Simulation summary

formula	symmetry	system	method	result
Ga<sub>3</sub>Pd<sub>2</sub>	P-3m1, trigonal	-	MACE-MPA-0 (machine-learned potential)	lowest Γ-point phonon frequency excluding acoustic modes (imaginary reported as negative) 82.60 cm-1
rock-salt zirconium carbide	Fm-3m, cubic	-1.5% (110) biaxial strain	DFT-LDA	lowest Γ-point phonon frequency excluding acoustic modes (imaginary reported as negative) 456.0 cm-1
carbon subsulfide	Cmce, orthorhombic	at a pressure of 2 GPa	HSE06+D3	longest S–neighbour distance in the first coordination sphere 1.540 angstrom; (V − V<sub>0</sub>)/V<sub>0</sub> -19.65 %
C<sub>3</sub>MoTa<sub>2</sub>V<sub>3</sub>	P3m1, trigonal	-	r²SCAN+SOC	density of states N(E) averaged over approximately E<sub>F</sub> ± 0.2 eV 0.421 states/eV per atom